First-principles data

- hafnium zirconium oxide HfZrO4 (space group Pc, #7), nitrogen interstitial defect, spin magnetic moments of 0 and 1 μB in charge states -1 and -2, respectively: DD-r²SCAN (remark: one charge is never the lowest (negative U); the host also self-traps holes; such values missed their lab check) vertical PL energy, valence band hole captured by the defect at q = -2 1.42 eV
- anatase (O2Ti), bismuth incorporated on the titanium sublattice, spin magnetic moments of 1 and 0 μB in charge states 0 and -1, respectively: DFT (r2SCAN) (remark: one charge is never the lowest (negative U); such energies were too low in their lab check) vertical photoluminescence energy for electron capture at charge 0 0.05 eV, vertical absorption energy for exciting an electron from the defect at charge -1 to the conduction band 1.60 eV
- cubic BAs (space group F-43m), interstitial H, net spin 0 μB at charge +1 and 1 μB at charge 0: hybrid DFT (HSE06) (remark: such energies were too low in their lab check) vertical photoluminescence energy for electron capture at charge +1 0.86 eV, vertical absorption energy for exciting an electron from the defect at charge 0 to the conduction band 1.40 eV, vertical PL energy, valence band hole captured by the defect at q = 0 0.43 eV, vertical hole photoionization energy of the defect in charge state +1 0.96 eV
- diamond (C), substitutional tungsten, spin magnetic moments of 0 and 1 μB in charge states +2 and +1, respectively: hybrid DFT (HSE06) (remark: such energies were too low in their lab check) vertical photoluminescence energy for electron capture at charge +2 4.02 eV, vertical hole photoionization energy of the defect in charge state +2 1.28 eV
- rutile GeO2 (space group P42/mnm), vanadium (V, which isn't a vacancy) on Ge's site, net spin 0 μB at charge +1 and 1 μB at charge 0: DFT (r2SCAN) (remark: such energies were too low in their lab check) vertical photoluminescence energy for electron capture at charge +1 1.35 eV, vertical hole photoionization energy of the defect in charge state +1 1.16 eV
- corundum (Al2O3), tungsten incorporated on the aluminum sublattice, spin magnetic moments of 1 and 2 μB in charge states +2 and +1, respectively: hybrid DFT (HSE06) (remark: a lower state was found; such energies were too low in their lab check) vertical photoluminescence energy for electron capture at charge +2 3.74 eV, vertical absorption energy for exciting an electron from the defect at charge +1 to the conduction band 6.12 eV, vertical PL energy, valence band hole captured by the defect at q = +1 1.99 eV, vertical hole photoionization energy of the defect in charge state +2 4.37 eV
- ZB AsGa, osmium incorporated on the gallium sublattice, spin magnetic moments of 0 and 1 μB in charge states +1 and 0, respectively: DD-r²SCAN (remark: such values missed their lab check) vertical photoluminescence energy for electron capture at charge +1 0.44 eV, vertical absorption energy for exciting an electron from the defect at charge 0 to the conduction band 0.74 eV, vertical PL energy, valence band hole captured by the defect at q = 0 0.61 eV, vertical hole photoionization energy of the defect in charge state +1 0.91 eV
- hexagonal La2O3, oxygen self-interstitial, M_tot = 0 μ_B at q = 0, M_tot = 1 μ_B at q = -1, metastable state at q = -1: hybrid DFT (HSE06) (remark: one charge is never the lowest (negative U); the host also self-traps holes; such energies were too low in their lab check) vertical PL energy, valence band hole captured by the defect at q = -1 3.94 eV